formula & system & method & remark & log10(equilibrium coverage) of the molecularly adsorbed species at 250 °C, as a fraction of sites and with reactions neglected \\
\hline
amorphous SiO2 with 4.1 OH per nm² & triethylaluminium adsorbed on a full inhibitor layer of (dimethylamino)trimethylsilane (bound by SiMe3(NMe2) + H* → SiC3H9* + C2H7N; 2.8 per nm²), 1.45 nm² cell, gas at 10 Pa & transition-state theory on optB88-vdW//r²SCAN+rVV10 & not checked against measurements; one patch of a glass that a learned potential made; the slab has a lower form; with estimated vibrations & -5.9 \\